Calculated properties

* C7BrF4N (Pna21), at 3 GPa: HSE06+D3 longest distance from Br to its first shell of neighbours 1.845 Å, change in volume -15.76 %